First-principles data

Within r2SCAN on r2SCAN+rVV10 geometries, an F atom (bonded to N; one of 3 alike) of intact adsorbed NF3 on bare β-Si3N4(0001) (coverage 0.67 per nm²) (remark: the surface is metastable, as it has a lower form; at best metastable, as a reacted form is lower) is found to have a Bader effective charge of fluorine in the ground state of -0.24 e and a range of initial-state F 1s core-level shifts among like atoms (max − min) of 0.09 eV.
An F atom (in F4Ta; bonded to Ta; one of 2 alike) of reacted TaF5 (split into F4Ta (on Hf and O) and F (on Hf)) on bare m-HfO2(-111) surface (θ = 0.76 nm⁻²) was studied in r2SCAN on r2SCAN+rVV10 geometries (remark: other products may be lower), where its Bader effective charge of fluorine in the ground state equals -0.66 e, its F Bader charge (core-hole state, incl. hole charge) equals 0.04 e, its adsorbate's uptake of Bader electrons in response to core ionisation (overstates the charge transfer) equals 0.28 and its range of initial-state F 1s core-level shifts among like atoms (max − min) equals 0.27 eV.